DFT results

compound & symmetry & theory & result \\
\hline
Hf2Zr2As & P-3m1 & SevenNet-l3i5 (machine-learned potential) & shear modulus (Hill average) 29.91 GPa; Young's modulus (Hill average) 82.08 GPa; elastic constant C11 123.2 GPa; elastic constant C12 78.45 GPa; elastic constant C13 108.7 GPa; elastic constant C33 188.1 GPa \\
orthorhombic AuLaSi & #51 & HSE06 & density of states within about 0.2 eV of the Fermi level 0.481 states/eV per atom \\
Sc4InGaN6 & C2/m & r2SCAN & volume 11.3 Å³ per atom \\
orthorhombic CdCa2O3 & #71 & SevenNet-l3i5 (machine-learned potential) & volume 14.8 Å³ per atom \\